Calculated properties

Compound	Space group	Case	Method	Remark	Surface energy σ [J m⁻²]
(10-11) intermetallic La3Y2 surface	R-3m, rhombohedral	9.3 Å thick film	HSEsol	doubtful: it includes the strain energy of another functional's geometry	1.03
(010) Sr4SbBr5 surface	C2/m, monoclinic	6.9 Å thick film	r2SCAN meta-GGA	-	0.45
(010) intermetallic MgRuGa2 surface	P21/c, monoclinic	3.7 Å thick film	DFT-LDA	doubtful: it includes the strain energy of another functional's geometry	1.62
lithium calcium arsenide (LiCaAs)	Pnma, orthorhombic	(001) facet, 11.8 Å thick film	DFT (PBEsol)	-	0.89
(10-11) intermetallic V4Cr2Mn3 surface	P-3m1, trigonal	12.6 Å thick film	DFT (PBEsol)	-	3.53
(11-20) intermetallic LaRuCo2 surface	R3m, rhombohedral	8.3 Å thick film	DFT (PBEsol)	-	1.87
magnesium tantalum nitride (MgTaN2)	I41/amd, tetragonal	(101) facet, 3.8 Å thick film	HSE06 hybrid DFT	doubtful: it includes the strain energy of another functional's geometry	2.44
(110) intermetallic RuFeAl2 surface	Fm-3m, cubic	4.1 Å thick film	PBEsol+SOC	-	2.25
(11-20) intermetallic Sr2AuAl surface	R3m, rhombohedral	9.0 Å thick film	MS0	doubtful: it includes the strain energy of another functional's geometry	0.65
(11-20) Ga4AlAs4Sb surface	R3m, rhombohedral	4.1 Å thick film	SevenNet-l3i5 (machine-learned potential)	-	0.45
(11-20) Ga3AlP3Sb surface	R3m, rhombohedral	6.0 Å thick film	PBEsol+D3(BJ)	doubtful: it includes the strain energy of another functional's geometry	1.04
(110) intermetallic V2RhPt3 surface	Pmm2, orthorhombic	4.4 Å thick film	r2SCAN meta-GGA	-	1.99
thorium copper phosphide (ThCu2P2)	P-3m1, trigonal	(11-20) facet, 5.9 Å thick film	HSE06 hybrid DFT	-	1.18
(010) intermetallic BaIr2Sn2 surface	Fddd, orthorhombic	11.5 Å thick film	r2SCAN meta-GGA	-	1.03
Ca2CdAsBi	Cmc21	(110) surface, 8.6 Å film	MACE-MPA-0+D3(BJ) (machine-learned potential)	-	1.00
(101) intermetallic MgSc4Ag5 surface	P4/mmm, tetragonal	9.8 Å thick film	HSEsol	doubtful: it includes the strain energy of another functional's geometry	1.51